Calculated properties

initially bare Mo(100), then modified (added Cl: 5.1 per nm²), recoil ejection of MoCl from the surface, kick along the outward normal to the group MoCl as a whole with ligands that it shared with its neighbours, which has 9 Mo-Mo and 1 Cl-Mo bonds to the surface and whose Mo lies 2.12 Å below the highest atom, 0.79 nm² cell at 0 K, one trajectory after a recoil of 8.187 eV | r2SCAN molecular dynamics | maximum magnitude of the restoring force acting on the outgoing MoCl: 4.23 eV/Å | MoCl displacement along the outward normal at peak force: 0.79 Å | MoCl exit angle relative to the normal as it clears the surface: 41 deg | lateral KE of the ejected MoCl as it comes clear: 0.28 eV | ro-vibrational KE of MoCl upon detachment from the surface: 0.28 eV | kinetic energy Ek of the slab as the MoCl comes free of the surface: 0.27 eV
NiSi2 (nickel silicide) in Fm-3m, diffusion of interstitial chromium | PBEsol on r2SCAN geometries (remark: not checked against measurements) | activation energy for migration in three dimensions: 4.84 eV | solution energy at the highest saddle point, relative to bulk Cr: 4.63 eV
a-Ga2O3, O atom (neighbours Ga at 1.82 Å (which has 4 O), Ga at 1.87 Å (4 O), Ga at 2.11 Å (6 O)), defect-free, melt-quenched sample 5 | LAK ΔSCF on r2SCAN geometries (remark: not checked against measurements; a learned potential made the glass) | O 1s XPS binding energy shift vs. the mean over O atoms in the defect-free film: 0.20 eV
BAs in F-43m, pure shear stress on the (111) plane in the [1-10] direction | DFT (r2SCAN) | volumetric strain at a shear strain of 1.4%: 0.0 % | volumetric strain at a shear strain of 3.5%: 0.0 % | volumetric strain at a shear strain of 7%: 0.1 % | volumetric strain at a shear strain of 10.5%: 0.1 % | volumetric strain at a shear strain of 14%: 0.2 % | volumetric strain at a shear strain of 17.5%: 0.1 %
amorphous In-Ga-Zn oxide (In:Ga:Zn = 1:1:4), O atom (neighbours Zn at 1.97 Å (which has 4 O), Zn at 2.00 Å (4 O), Zn at 2.05 Å (4 O), Zn at 2.16 Å (3 O); 2.59 Å from the defect) at an O vacancy with one H 2.1 Å away (charge -1; as H on metal; the missing O was bonded to 1 Ga and 2 Zn; the metals nearest to the vacant site are Ga at 1.5 Å, Zn at 1.6 Å, Zn at 1.9 Å, Ga at 3.3 Å and Zn at 3.4 Å) | HSE06 ΔSCF on r2SCAN geometries (remark: not checked against measurements; a learned potential made the glass; it may ionize in a larger cell; metals trap two of the electrons, and in HSE06 such forms are almost never as stable as charge +1; without the cell's charged background, about 0.2 eV higher per unit of positive charge) | O 1s XPS binding energy shift vs. the mean over O atoms in the defect-free film: -0.57 eV
monoclinic ZrO2 in P21/c, C on O's site next to Nb on Zr's site, charge 0, spin 1/2, on the O site with 4 Zr at a mean 2.21 Å, about C1 symmetry, nucleus: Nb with 6 O at 1.94 to 2.33 Å and 1 C at 2.01 Å, part of the defect, 2.01 Å from the atom with the most spin | DD-PBE0 on HSE06 geometries (remark: transition-metal guests' couplings missed their lab check; this charge is never the stable one) | isotropic hyperfine parameter a(⁹³Nb): -34.8 MHz | dipolar ⁹³Nb hyperfine coupling T (A∥ = A_iso + 2T): 5.18 MHz
reaction intermediate of TiBr4 + Ga(CH3)3 → Ti(CH3)Br3 + Ga(CH3)2Br (ligand exchange, gas phase), spin multiplicity 1, containing both the breaking and the forming bonds | ωB97X-D3(BJ) | entropy relative to the separated reactants at 298 K and 1 bar: -175.3 J/(mol K) | length of the additional Ti-Ga bond between the two reactants: 2.74 Å | bond order (Mayer) of the additional Ti···Ga bonding interaction between the reactants: 0.22 | length of the additional Ti-C bond between the two reactants: 2.94 Å | bond order (Mayer) of the additional Ti···C bonding interaction between the reactants: 0.16 | net charge of the first reactant fragment from Hirshfeld population analysis: -0.10 e
InGaZnO4 (indium gallium zinc oxide) in P2/m, pair made of an indium monovacancy and a silicon-on-gallium substitution, cation-ordered model, 6-fold O-coordinated In site, mean neighbour distance 2.19 Å, spin moment 2 μB at charge +2 and 1 μB at charge +1 | DFT (r2SCAN) (remark: the same atoms are lower as another defect; such energies were too low in their lab check) | vertical emission energy for recombination of a conduction band electron with the defect in charge state +2: 0.10 eV | E_opt (vertical), hole photoionization to the valence band from charge +2: 1.69 eV
GaN (gallium nitride), pair made of a calcium-on-gallium substitution and a beryllium-on-gallium substitution, charge -1, spin 1/2, about C1 symmetry, nucleus: Ga with 4 N at 1.92 to 1.96 Å, 1.96 Å from the atom with the most spin | DD-PBE0 on HSE06 geometries (remark: the sign means little, as η is near 1) | ⁶⁹Ga quadrupole coupling constant: -12.5 MHz
amorphous In-Ga-Zn-O (In:Ga:Zn = 5:1:3), In atom (bonded to 5 O; to 6 O without the defect; 2.39 Å from the defect) at an O vacancy (charge +2; the missing O was bonded to 1 In, 1 Ga and 1 Zn; nearest metals Ga at 1.8 Å, Zn at 2.1 Å, In at 2.4 Å, Zn at 3.3 Å and In at 3.4 Å) | DFT (r2SCAN) (remark: such values missed their lab check, which had only other elements; a learned potential made the glass) | ¹¹⁵In quadrupolar coupling constant C_Q: 134 MHz | electric-field-gradient (EFG) asymmetry η: 0.31
Ru(0001), with a quarter layer of O in hcp hollows (2×2), C atom (in C6H18N3Ti; bonded to 3 H and N; one of 6 alike) of the adsorbed product of the step Ti(NMe2)4 → Ti(NMe2)3* + NMe2*, coverage 0.99 per nm² | r2SCAN ΔSCF on r2SCAN+rVV10 geometries (remark: not checked against measurements; the product may have lower forms) | initial-state part of the C 1s shift (relative to C bonded to 3 H and N in gaseous Ti(NMe2)4, a mean over 8 such atoms, after adding the adsorbate-free surface's work function): 1.65 eV
shorted capacitor of tetragonal (P4mm) BaTiO3 (001) on SrO-ended SrRuO3(001) and under TiN(001), 17 cation planes thick, ending in TiO2, cubic perovskite SrRuO3 and rock-salt TiN strained to fit the film, abrupt single-domain model, polarized away from the top interface, reached by spontaneous reversal from the opposite polarity | RPBE on r2SCAN+rVV10 geometries (remark: not checked against measurements; the top electrode is strained by up to 6.1%; sensitive to spin; carriers spilled into the film in r2SCAN+rVV10, so barriers and fields reflect a pinned band edge, not the interface) | out-of-plane electric field Ez inside the film (negative if antiparallel to P): 0.1 MV/cm
a-InZnO (In:Zn = 1:5), Zn atom (bonded to 4 O; 2.48 Å from the defect) at interstitial H (charge -1; as a hydroxyl; nearest metals Zn at 2.3 Å, Zn at 2.3 Å, Zn at 2.5 Å, Zn at 2.5 Å and In at 2.6 Å) | DFT (r2SCAN) (remark: not checked against measurements; a learned potential made the glass; it may ionize in a larger cell; metals trap two of the electrons, and in HSE06 such forms are almost never as stable as charge +1; without the cell's charged background, about 0.2 eV higher per unit of positive charge; with the core hole its sign may differ) | initial-state Zn 1s core-level binding energy shift relative to the Zn average in the defect-free film: -0.09 eV | defect-induced initial-state shift in the Zn 1s binding energy of the same atom: 0.15 eV
reaction Rh(MeCp)(chd)* → Rh(MeCp)* + chd* on Rh(211) precovered with 1.7 (MeCp) per nm², 1.78 nm² cell, chd: 1,3-cyclohexadiene | rev-vdW-DF2 (remark: the layer has a lower arrangement that the search missed; DFT didn't follow the whole path) | Rh–C distance in the transition state, breaking bond: 3.35 Å | transition-state imaginary-mode wavenumber with immobile slab atoms, sign dropped: 38 1/cm | q_Bader(ads) at the TS: -0.40 e | ZPVE correction to the forward barrier height: -0.09 eV
reaction 2 Cu(hfac)(vtms)(g) → Cu(s) + Cu(hfac)2(g) + 2 vtms(g), hfac: hexafluoroacetylacetonate, vtms: vinyltrimethylsilane, SiC5H12 | ωB97M(2) with measured sublimation enthalpies (remark: the same calculation in ωB97M-V missed its lab check) | heat of reaction at 298 K (ΔH): 1.53 eV
Ga-substituted polar orthorhombic ZrO2 with Ga on 12.5% of cation sites and 3.12% of the O sites vacant to compensate it, (111) film, biaxial strain ε = 0%, one quasi-random cation arrangement in a Zr28Ga4O62 cell | DFT (LDA) (remark: not checked against measurements; the polar phase is strongly distorted) | a-axis length: 5.195 Å | lattice constant b: 4.987 Å | lattice constant c: 5.047 Å
gaseous NbO2Br, name: bromodioxoniobium | G0W0@ωB97X-D3(BJ)//ωB97X-D3(BJ) (remark: not checked against measurements) | vertical ionization energy from occupied level 1 (counted from the HOMO, degenerate levels as one): 11.1 eV | vertical ionization energy from occupied level 2 (counted from the HOMO, degenerate levels as one): 11.3 eV | vertical ionization energy from occupied level 3 (counted from the HOMO, degenerate levels as one): 11.9 eV | vertical ionization energy from occupied level 4 (counted from the HOMO, degenerate levels as one): 12.6 eV | vertical ionization energy from occupied level 5 (counted from the HOMO, degenerate levels as one): 13.1 eV | vertical ionization energy from occupied level 6 (counted from the HOMO, degenerate levels as one): 13.4 eV
Si2N2O in Cmc21, diffusion of interstitial chromium, path: the lowest for long-range travel along one line, charge +2 | DFT-PBEsol (remark: a rival form or path lies close; not checked against measurements) | activation volume for migration (positive when the barrier increases with pressure): -0.1 Å³
ferroelectric orthorhombic HfO2, pair made of a fluorine-on-oxygen substitution and an aluminum-on-hafnium substitution, charge +1, spin 1/2, on the O site with 3 Hf at a mean 2.10 Å, about C1 symmetry, nucleus: Al with 5 O at 1.88 to 1.98 Å, part of the defect, 1.89 Å from the atom with the most spin | hybrid DFT (HSE06) (remark: a lower, rearranged state exists; the electron may be partly the host's own; the isotropic part lacks core polarization) | ²⁷Al Fermi contact coupling A_iso: -34.4 MHz | ²⁷Al anisotropic hyperfine constant b (A∥ = a + 2b): 0.75 MHz
the aqueous cleavage of the Ta-O bond of TaO(OH)2-OTaO(OH)2 (a cluster model of Ta2O5) by acid hydrolysis with H3O⁺, 2 further explicit waters, etchant at 1 mol/L, hydrolysis | r2SCAN-D4/SMD//B3LYP-D4 (remark: this method missed its lab check; the change with temperature is unreliable; rough, as its top isn't a saddle; the metal has fewer neighbors than in many solids, so may react far more easily than its film; the metal may hold too few waters; ωB97M-V's barriers on metals are below measured ones; forms with a further bridge, which can be much lower, were left out) | log10 of the per-bond transition state theory rate in s⁻¹ at 80 °C in 1 M etchant: 4.7 | log10 of the per-bond transition state theory rate in s⁻¹ at 160 °C in 1 M etchant: 6.3
non-crystalline SiO2 bearing 4.1 fluorine atoms per nm², etch step (*O)3SiF + CHF3(g) → (*O)2SiF2 + *OCHF2 (CHF3 breaking the Si-O back bond), at the Si atom initially bonded to one F (1.56 Å) and three O (1.61, 1.62, 1.64 Å), 1.64 Å bond cleaved, 1.45 nm² surface cell | HSE06-D3(BJ)//r2SCAN+rVV10 with a CCSD(T) cluster correction (remark: not checked against measurements; one patch of a glass that a learned potential made; one site of one small amorphous model; the surface is metastable, as it has a lower form) | binding energy of the reactant to the surface (negative if bound): -0.32 eV | reaction energy from separated reactants to product: -1.30 eV
hydroxylated (0001) slab of wurtzite ZnO (bridging OH: 5.6 nm⁻²), Zn atom (in C2H5OZn; bonded to O, and to 2 O of the surface) of the adsorbed product of the step O-ZnEt* + H2O2 → O-Zn(OEt)* + H2O (earlier: ZnEt2 binds at O-H and loses Et as C2H6), surface coverage 0.92 nm⁻² | PBEsol ΔSCF on r2SCAN+rVV10 geometries (remark: not checked against measurements; the slab has an unscreened polarization field; the product may have lower forms) | ΔBE of Zn 2p3/2 vs. 2-fold C-coordinated Zn in gas-phase Zn(C2H5)2: -3.90 eV
rearranged form of fluorinated α-Al2O3(1-102), with terminal F and bridging F, after replacing 4.9 O per nm² by 2 F each, reaction O(surface) + 2 HF(g) → 2 F(surface) + H2O(g), surface area of 1.22 nm² per cell | (RPA+rSE)@PBEsol//r2SCAN+rVV10 (remark: not checked against measurements; a rebuilt layer, which a real surface needn't reach) | avg. reaction energy, zero to current coverage: -1.71 eV
transition state for diffusion of H into the N-terminated ε-TaN(10-11) surface, 1.2 hydrogen atoms nm⁻², on the path linking the energetically preferred surface and subsurface (to 2.15 Å depth) positions | rev-vdW-DF2 | lower of the two H vibrational frequencies perpendicular to the path (host atoms fixed): 1581 1/cm | H vibrational frequency (higher of two transverse modes, frozen lattice): 1941 1/cm